First-principles data

With RPBE//r²SCAN+rVV10, we obtain for the reaction O-Ga(NMe2)2* + H → O-Ga(NMe2)(NMeCH2)* + H2 (hydrogen abstraction by a radical; following O-H* + Ga(NMe2)3 → O-Ga(NMe2)2* + HNMe2; the grafted Ga is bonded to one O and one OH of the surface) on α-cristobalite SiO2(101) with 4.9 Q3 silanols (single Si-OH) per nm² (1.63 nm² supercell) (remark: not checked against measurements; includes a rearrangement after desorption) a desorption energy of the gaseous product of -0.08 eV.
Calculations on the first transition state in the aqueous cleavage of the Si-H bond of Si(OH)3-H by HF2⁻ with NH4⁺ (3 further explicit waters, etchant at 1 mol/L, its parts already together, associative path; at this point: Si-F forms) with B3LYP-D4/C-PCM yield a Si-H distance (bond to the leaving group) of 1.466 Å, a magnitude of the imaginary frequency of 151 cm-1, a Si-F distance (forming bond) of 2.259 Å and an angle between the forming bond and the bond to the leaving group of 79 degrees.
With r²SCAN+rVV10, we obtain for an α-In2Se3-type monolayer of Ga2SSe2 (S-Ga-Se-Ga-Se from the bottom) (the polar form is the one with its fourfold metal below, uniform polarization reversal at fixed lattice, starting with the fourfold metal below and sixfold above, s is the path length over all atoms) (remark: not checked against measurements) an energy relative to the start at s = 4.3 Å of 31.6 meV per 5-atom cell.
Calculations on a fluorine–germanium defect pair (FO–GeY) in cubic Y2O3 (charge +2, on the Y site with 6 O at 2.25 to 2.33 Å, atom: O with 1 Ge at 1.80 Å and 3 Y at 2.41 to 2.46 Å, 1.8 Å from the defect) with DFT-r2SCAN yield a Bader charge of O (ground state) of -1.40 e and a change in the Bader charge of O (from the perfect crystal) of 0.07 e.